Calculated properties

GGA-PBEsol predicts that the (112̄0) facet of In₂AlP₂As [P3m1, no. 156] (8.2 Å thick) has a γ_surf of 0.65 J/m². MACE-MPA-0 (machine-learned potential) gives the (112̄0) facet of TaSiC₂ [P3m1, no. 156] (6.4 Å thick) a γ_surf of 1.69 J/m². GGA-PBE predicts that the (010) facet of TiNbSiGe [Cm, no. 8] (3.6 Å thick) has a γ_surf of 1.63 J/m². GGA-PBE predicts that Al₄PAs₂Sb [R3m, no. 160] (remark: doubtful) has a low-frequency dielectric constant of 12.0. MEAM (force field) gives MnCo₂Ni [Pmm2, no. 25] a V/N of 11.3 Å³/atom. PBE+D3(BJ) predicts that an iodine atom occupying a selenium lattice site (ISe) (site 4 of 7) in Sn₄SSe₇ [Pm, no. 6] (site fraction 1/14) (remark: doubtful) has an energy of substitution of -0.26 eV. GGA-PBE gives ZnInAlS₄ [R3m, no. 160] a V/N of 20.9 Å³/atom. LDA predicts that the (112̄0) facet of Ga₅P₂As₂Sb [R3m, no. 160] (6.1 Å thick) has a calculated direct gap Eg,dir of 0.365 eV.